[PET-OMAD-S (machine-learned potential)] tetragonal Y2Hg2In in P4/mbm, tetragonal: modulus of rigidity (Hill average) = 28.33 GPa, polycrystalline Young's modulus (Hill) = 74.53 GPa, elastic stiffness c11 = 97.39 GPa, elastic stiffness c12 = 42.58 GPa, elastic stiffness c13 = 61.40 GPa, elastic stiffness c33 = 79.98 GPa